Calculated properties

In2Ga2N3As in Pmm2, +2.4% (010) biaxial strain
functional: GFN1-xTB (tight binding)
total energy per atom referenced to zero strain: 8.166 meV atom⁻¹
mean in-plane stress σ∥ (positive = tensile): 3.131 GPa